Computed values

Compound; System; Theory; Remark; Adsorption energy E_ads (negative = bound) [eV]; Coverage-induced change in adsorption energy from the clean surface (positive if weaker) [eV]
RuOF4(ads) on Al-precovered Ru(0001) with an Al areal density of 13.8 × 10^14 cm⁻²; 1.02 nm² cell; rev-vdW-DF2; "this method missed its lab check on clean surfaces; an adsorbed state may be short-lived; it may split as it lands"; -7.81; -3.20